compound  system  functional  remark  shortest N-Ru bond length between adsorbate and surface [Å]
NO on the Ru(0001) surface covered by one monolayer of H occupying fcc threefold hollows  coverage 0.99 per nm², intact  RPBE  a bond of the surface opens  2.06